| compound | symmetry | case | theory | remark | result |
|---|---|---|---|---|---|
| bare GaN(10-10) | - | B atom (in B2H6; bonded to 4 H) of reacted B2H6 (rearranged), coverage 1.01 per nm² | r2SCAN on r2SCAN+rVV10 geometries | other products may be lower | net Bader charge of the boron atom in the ground state 1.76 e; final-state Bader charge of B, including the core-hole charge -0.01 e; screening electrons gained by the adsorbate with the core hole (Bader count, which overstates charge transfer) 0.28 |
| bare Ge(100) p(2×2) surface with tilted dimers | - | B atom (bonded to 3 Cl, and to Ge of the surface) of intact adsorbed BCl3, adsorbed at a surface density of 0.78 × 10¹⁴ per cm² | r2SCAN on r2SCAN+rVV10 geometries | partly dissociated, with a bond stretched by over 18%; at best metastable, as a reacted form is lower | net Bader charge of the boron atom in the ground state 1.40 e |
| Hf | P6$_{3}$/mmc | boron hopping between interstitial positions, highest saddle point along the three-dimensional migration path, B with 6 Hf in its first coordination shell | r2SCAN | - | q$_{Bader}$(B) -1.90 e; volume of the B atom's Bader basin 15.5 Å3 |
| hexagonal BN | - | pair made of a vacant nitrogen site and carbon substituting for boron, at the measured lattice, charge -2, atom: B with 2 N at 1.47 to 1.57 Å and 1 C at 1.55 Å, 1.5 Å from the defect | r2SCAN | - | net Bader charge on B in the ground state 2.04 e; change in B Bader charge relative to the perfect crystal -0.18 e |